DFT-PBEsol predicts that substitutional silicon on the arsenic site (5-fold site) in As3GeLa2Pd4 (C222) (1 in 9) has a N(E) within ~0.4 eV of EF of 0.439 states/eV per atom.